Within GGA-PBE, Ta3NbC4 (space group P4/mmm) is found to have a density of states N(E) averaged over approximately E_F ± 0.2 eV of 0.316 states/eV per atom.